First-principles data

Calculations on the reaction Ru(C6H6)(chd)* → Ru(C6H6)* + chd* on Ru(0001) precovered with 7.5 H per nm² (1.59 nm² cell, chd: 1,3-cyclohexadiene) with harmonic transition-state theory on rev-vdW-DF2 (remark: this method missed its lab check on clean surfaces' barriers; only an estimate, as no saddle converged; may be too fast, as any rise to the separated fragments isn't counted) yield a base-10 logarithm of the forward reaction rate constant in s⁻¹ at 200 °C of -22.0, a base-10 logarithm of the forward reaction rate constant in s⁻¹ at 300 °C of -15.7, a base-10 logarithm of the forward reaction rate constant in s⁻¹ at 400 °C of -11.3 and a log10(reaction probability per collision from the gas) at 300 °C, site blocking by the layer ignored of -19.5. With transition-state theory on optB88-vdW//r²SCAN+rVV10, we obtain for the reaction MoCl5 → MoCl4* + Cl* (opening one of the surface's Si-O bonds) on dried amorphous SiO₂ with 1.4 × 10¹⁴ free OH/cm² and strained, exposed surface Si (1.45 nm² slab cell, gas phase at 10 Pa) (remark: r2SCAN+rVV10 missed its lab check on sticking probabilities; an upper limit; no saddle was found; one patch of a glass that a learned potential made; the slab has a lower form) a log10 of the reaction probability at 250 °C of 0.0. Calculations on a Cl atom (bonded to Si of the surface) of the adsorbed product of the step Si-H* + MoCl5 → Si-Cl* + MoHCl4 on Si(100)-(2×1), with one H on each dimer atom (coverage 0.85 per nm²) with r²SCAN ΔSCF on r²SCAN+rVV10 geometries (remark: the product may have lower forms) yield a Cl 2p3/2 binding energy (referenced to the vacuum level of the adsorbate-free surface, calibrated to one measured line) of 203.81 eV. With transition-state theory on optB88-vdW//r²SCAN+rVV10, we obtain for the reaction Ru(EtCp)2 → Ru(EtCp)* + EtCp* (Ru(EtCp)2 = bis(ethylcyclopentadienyl)ruthenium) on amorphous HfO2 with 6.7 OH per nm² (1.19 nm² cell, gas at 10 Pa) (remark: r2SCAN+rVV10 missed its lab check on sticking probabilities; crowded by its periodic images; one patch of a glass that a learned potential made; the saddle may be that of another motion; with estimated vibrations) a log10 of the rate constant from the adsorbed state in s⁻¹ at 250 °C of -18.0.